Simulation summary

Q: What does r²SCAN on HSE06 geometries give for an Y-site vacancy (VY) in bixbyite yttrium sesquioxide (net charge 0, electron spin 1/2, host Y site with 6 bonds to O averaging 2.28 Å, symmetry close to C2)?
A: The N↑ − N↓ summed over all O atoms is 1.00 electrons and the N↑ − N↓ summed over all Y atoms is -0.01 electrons.

Task: estimate the HSE06 result for a Si interstitial (Siᵢ) in alpha-quartz silicon(IV) oxide (defect charge +1, electron spin 1/2, point symmetry ~C1) (remark: the state is in doubt).
Answer: N↑ − N↓ summed over all O atoms 0.28 electrons and N↑ − N↓ summed over all Si atoms 0.72 electrons

Task: estimate the HSE06 result for a pair made of Si replacing Zn and a Zn-site vacancy (SiZn–VZn) in wurtzite zinc monoxide in P6₃mc (charge state +2, S = 1, approximately Cs symmetry).
Answer: N↑ − N↓ summed over all O atoms 1.96 electrons, N↑ − N↓ summed over all Si atoms 0.00 electrons and N↑ − N↓ summed over all Zn atoms 0.04 electrons

Task: estimate the HSE06 result for Si replacing Zr (SiZr) in monoclinic zirconium(IV) oxide (defect charge +1, electron spin 1/2, point symmetry ~C1).
Answer: N↑ − N↓ summed over all O atoms 1.03 electrons, N↑ − N↓ summed over all Si atoms 0.00 electrons and N↑ − N↓ summed over all Zr atoms -0.03 electrons